First-principles data

compound  symmetry  case  theory  remark  result  experiment
ZnHgTe2  P3m1  (11-20) plane strained biaxially by +3%, remaining dimensions unchanged  Stillinger-Weber (force field)  -  E_strain 17.90 meV/atom; average in-plane normal stress (+ tensile, − compressive) 2.981 GPa  -
TiAuIn2  P4/mmm  -2.4% uniaxial strain parallel to [001]  mTASK  -  electronic density of states near the Fermi level (within about 0.2 eV) 0.511 states/eV per atom; average electron speed at the Fermi level 4.765 10⁵ m/s  -
alpha-NaFeO2-type SrHfN2  R-3m  -  revPBE0  -  calculated band gap E_g 1.9 eV  -
Ta8MnMo  P-1  at 5 GPa  PBEsol  -  mean atomic volume 16 A^3/atom  -
LiPbN  P63mc  -  SevenNet-l3i5 (machine-learned potential)  -  formation energy 0.0 eV per atom  -
Cd2HgZn2S5  R3m  -  PET-OMAD-S+D3(BJ) (machine-learned potential)  -  mean atomic volume 22 A^3/atom  -
brownmillerite Sr2In2O5  Ima2  +1.6% uniaxial strain parallel to [100]  r2SCAN  -  static dielectric constant 14  -
Mg2ZnCdSe4  Cm  (010) in-plane biaxial strain of +3%  LDA  -  calculated direct gap E_g,dir 1.045 eV  -
monoclinic gallium oxide  -  -  PBEsol  -  static dielectric constant 12  static permittivity = 10 (approximate)
aluminum diboride (AlB2)  P6/mmm  -  MS-PBEl  -  formation energy 0.0 eV per atom  formation enthalpy = -67 kJ/mol (hexagonal)
TiW2TaSi4  Pmm2  -  MS2  doubtful  electronic density of states near the Fermi level (within about 0.2 eV) 0.399 states/eV per atom  -
VWMoRu  F-43m  -  OFR2  -  formation energy -0.1 eV per atom  -
BaGa2Se2Te2  Cccm  -  PBEsol  -  bulk modulus K 27 GPa  -
D022 VPd3  -  (001) in-plane biaxial strain of -2%  PBEsol  without LO-TO splitting  highest Γ-point phonon frequency 245 1/cm  -
SrSnS2  P21/m  -  PBEsol  -  average electron effective mass 0.24 m_0  -
ZrIn2Ga  I4/mmm  -  HSEsol  -  frequency of the lowest Γ-point optical mode (negative values denote imaginary frequencies) 92.38 1/cm  -
TaPt2SSe5  P3m1  at 3 GPa  r2SCAN+D3(BJ)  -  mean atomic volume 20 A^3/atom  -
NiPtBi2  P-3m1  -  SevenNet-0 (machine-learned potential)  -  C44 29.56 GPa; Poisson's ratio from the Hill-averaged bulk and shear moduli 0.401; longitudinal acoustic velocity (polycrystalline average) 3.265 km/s; v_t (polycrystal) 1.329 km/s; elastic Debye temperature θ_D 160.6 K  -
BaPdCdGa  R3m  constrained to the BaPdInGa lattice  LDA  -  electronic density of states near the Fermi level (within about 0.2 eV) 0.614 states/eV per atom; average electron speed at the Fermi level 4.959 10⁵ m/s  -
TaNbCo2Si2  P-4m2  (001) plane strained biaxially by +1.5%, remaining dimensions unchanged  DD-r2SCANH+SOC  doubtful: the step to a band edge, which was taken from another method's bands, may not hold here  calculated band gap E_g 1.3 eV  -
Hf2MnRh  P4/mmm  -  r2SCAN  -  mean atomic volume 16 A^3/atom  -
Mg4SeTe3  Pmn2_1  -  PBEsol  -  maximum phonon frequency at Γ (simulation cell) 285.5 1/cm  -
ZrTiGeS6  P3m1  -  r2SCAN+D3(BJ)  without LO-TO splitting  highest Γ-point phonon frequency 394 1/cm  -
Mg2GeSe4  Fd-3m  -  BLYP  -  mean atomic volume 25 A^3/atom  -